graphite(0001), one impact of a neutral 30 eV Ar atom, incident along the normal, aimed at a point 0.1 Å from the middle of the widest gap between the top atoms, on a line that passes 1.32 Å from C at the top and 1.36 Å from C at the top, slab at 0 K by r2SCAN molecular dynamics (remark: one trajectory, not a mean) → final kinetic energy of the remaining atoms after 196 fs 12.29 eV, potential energy change at the end of the simulation (196 fs) 8.01 eV, energy extracted by the damping forces emulating the rest of the solid over the whole 196 fs run 6.35 eV
fluorinated monoclinic HfO<sub>2</sub>(-111) at a coverage of 18.3 F nm⁻², one impact of a neutral 5 eV F atom, incident along the normal, on a line that passes 1.14 Å from F 1.0 Å above the top and 1.30 Å from Hf 0.5 Å below the top, slab at 0 K by r2SCAN molecular dynamics (remark: the total energy wasn't well conserved; one trajectory, not a mean) → final kinetic energy of the remaining atoms after 238 fs 2.67 eV, potential energy change at the end of the simulation (238 fs) 1.59 eV, energy extracted by the damping forces emulating the rest of the solid over the whole 238 fs run 1.01 eV